{"formula": "2D heterojunction of monolayer SnSe2 and polar α-In2Se3-structured monolayer Al2Se3", "case": "cells: 1×1 on 1×1, polar layer: strained to match, dipole toward SnSe2, fourfold side at the interface", "xc": "rev-vdW-DF2", "remark": "not checked against measurements; rough, as the gap is nearly or fully closed", "CBM offset ΔE_CBM of SnSe2 referenced to the polar layer [eV]": -1.774, "conduction-band minimum (CBM) energy of SnSe2, with the vacuum level below the polar layer set to zero [eV]": -6.767}